## NbIrSi (F4̄3m, No. 216)
PBE0+SOC results
ν (Hill average): 0.307
longitudinal wave velocity of the polycrystalline aggregate: 5.964 km s⁻¹
isotropic aggregate VS: 3.145 km s⁻¹
elastic-constant Debye temperature TD: 406.6 K

## Mg₂RuZn (Imm2, No. 44)
DFT (PBEsol) results
ν (Hill average): 0.287
longitudinal wave velocity of the polycrystalline aggregate: 5.031 km s⁻¹
isotropic aggregate VS: 2.751 km s⁻¹
elastic-constant Debye temperature TD: 365.9 K

## Rb₃SeO₄F (P4̄3m, No. 215)
DFT (PBEsol) results
ν (Hill average): 0.299
longitudinal wave velocity of the polycrystalline aggregate: 3.544 km s⁻¹
isotropic aggregate VS: 1.898 km s⁻¹
elastic-constant Debye temperature TD: 228.6 K

## MnPdNi₄ (F4̄3m, No. 216)
r2SCAN meta-GGA results
remark: doubtful
ν (Hill average): 0.295
longitudinal wave velocity of the polycrystalline aggregate: 5.703 km s⁻¹
isotropic aggregate VS: 3.074 km s⁻¹
elastic-constant Debye temperature TD: 445.7 K